Crystal; Symmetry; System; Method; Remark; Result
PtNiZn3; C2/c, #15; (110) face, 8.2 Å film; r2SCAN+rVV10; -; density of states within about 0.2 eV of the Fermi level 0.352 states/eV per atom
Sc3Ru2Co; Cmmm, #65; (010) face, 13.3 Å film; r²SCAN; -; density of states within about 0.2 eV of the Fermi level 0.601 states/eV per atom
beta-Nb2C; P-31m, #162; (11-20) face, 10.8 Å film; HSE06; -; density of states within about 0.2 eV of the Fermi level 0.426 states/eV per atom
Ir4Co5; I4/mmm, #139; (100) face, 7.7 Å film; r²SCAN; -; "density of states within about 0.2 eV of the Fermi level 1.130 states/eV per atom; spin polarisation near the Fermi level -28.66 %; largest spin moment on one atom 2.157 μB"
Ti5AlSn2; I4/mcm, #140; (100) face, 10.5 Å film; r2SCAN+D3(BJ)-ATM; -; density of states within about 0.2 eV of the Fermi level 1.288 states/eV per atom
MgSc3Ru2; P4/mmm, #123; (110) face, 9.1 Å film; PBEsol; doubtful; density of states within about 0.2 eV of the Fermi level 0.826 states/eV per atom
TiCoAl; I4mm, #107; (100) face, 8.5 Å film; LDA; -; density of states within about 0.2 eV of the Fermi level 0.991 states/eV per atom
LuHCl; R-3m, #166; 2D form, 3 layers; HSE06+D3(BJ); -; density of states within about 0.2 eV of the Fermi level 0.111 states/eV per atom
Hf4ZrCu; P4/mmm, #123; (110) face, 8.8 Å film; PBEsol; -; density of states within about 0.2 eV of the Fermi level 1.326 states/eV per atom
Cs2TaBr6; Fm-3m, #225; (110) face, 7.5 Å film; SOGGA; -; density of states within about 0.2 eV of the Fermi level 1.289 states/eV per atom
Ta8Rh; I4/mmm, #139; (110) face, 13.6 Å film; PBEsol; -; density of states within about 0.2 eV of the Fermi level 0.919 states/eV per atom
ordered LaGa0.8Al0.2; P4/mmm, #123; (101) face, 3.6 Å film; PBEsol; doubtful; density of states within about 0.2 eV of the Fermi level 1.353 states/eV per atom
CaPd2NiGa4; R-3m; -; HISS; -; density of states within about 0.2 eV of the Fermi level 0.271 states/eV per atom
Ti4CoBi2; I4/mcm, #140; (101) face, 8.7 Å film; LDA; -; density of states within about 0.2 eV of the Fermi level 1.256 states/eV per atom
Y2Pd2Al; P4/mbm, #127; -; HSE06; -; density of states within about 0.2 eV of the Fermi level 0.430 states/eV per atom
Pt8Al; I4/mmm; -; r2SCAN+SOC; -; density of states within about 0.2 eV of the Fermi level 0.893 states/eV per atom
Ba2Zn; -; (110) film, about 12 Å thick, with Hf for the outermost Ba; PBEsol; -; density of states within about 0.2 eV of the Fermi level 1.143 states/eV per atom
VRh2; Pnma, #62; (001) face, 15.3 Å film; PBEsol; -; density of states within about 0.2 eV of the Fermi level 0.812 states/eV per atom
Mg2PdAl; P6_3/mmc, #194; (0001) face, 8.6 Å film; r2SCAN+D3(BJ)-ATM; -; density of states within about 0.2 eV of the Fermi level 0.280 states/eV per atom
Mn2Rh6B; Fm-3m, #225; (111) face, 13.4 Å film; r2SCAN+rVV10; -; "density of states within about 0.2 eV of the Fermi level 0.836 states/eV per atom; spin polarisation near the Fermi level 22.07 %; largest spin moment on one atom 4.382 μB"
CaRh2GaGe; P4/nmm; -; LDA; -; density of states within about 0.2 eV of the Fermi level 0.401 states/eV per atom
Mg3RhCu2In3; P-62m; (10-10) surface, 19.7 Å film; BLYP; -; density of states within about 0.2 eV of the Fermi level 0.369 states/eV per atom
Pd4Ni5; I4/mmm, #139; -; r²SCAN; -; "density of states within about 0.2 eV of the Fermi level 1.133 states/eV per atom; spin polarisation near the Fermi level -77.77 %; largest spin moment on one atom 0.956 μB"
AgCuSb; P4/nmm; -; LDA; -; density of states within about 0.2 eV of the Fermi level 0.338 states/eV per atom
VRh; P4/mmm, #123; (101) face, 10.8 Å film; PBEsol; doubtful: the cells may differ in a second way, such as a distortion that only some of them made, so their differences needn't come from the stated change; density of states within about 0.2 eV of the Fermi level 0.862 states/eV per atom
MoRh2Al; P4/mmm, #123; (110) face, 6.0 Å film; vdW-DF-cx; -; density of states within about 0.2 eV of the Fermi level 0.941 states/eV per atom
In2AlN2P; Imm2, #44; (010) face, 10.0 Å film; mBEEF; -; density of states within about 0.2 eV of the Fermi level 0.101 states/eV per atom
MgMnCu2S4; I-42m, #121; -; r²SCAN; -; "density of states within about 0.2 eV of the Fermi level 0.357 states/eV per atom; spin polarisation near the Fermi level 98.18 %; largest spin moment on one atom 3.755 μB"
BaSrPdAl; R3m, #160; (11-20) face, 11.0 Å film; HSE03; -; density of states within about 0.2 eV of the Fermi level 0.818 states/eV per atom
Ir3CuAl4; P4/mmm, #123; -; HSE06; -; density of states within about 0.2 eV of the Fermi level 0.169 states/eV per atom
TaNb2W3; P4/mmm, #123; (110) face, 9.1 Å film; optB88-vdW; -; density of states within about 0.2 eV of the Fermi level 0.803 states/eV per atom
BaSr3Zn2; P4mm; -; r²SCAN; -; density of states within about 0.2 eV of the Fermi level 0.826 states/eV per atom